DFT results

Compound	Symmetry	Functional	net magnetic moment μ [μB per atom]
EuPtAl2	Cmcm	PBEsol+SOC	1.73
Pb3HfTiMnO9	P3m1	r2SCAN	0.20